- polar orthorhombic (Pca21) ZrO2 with Y on 6.25% of the cation sites and compensating vacancies on 1.56% of the O sites, (111) film at -2% biaxial strain, one quasi-random Zr30Y2O63 cell: r2SCAN+rVV10 Z*(Y), mean 4.00 e, Z*(Zr), mean 5.34 e, Z*(O), mean -2.67 e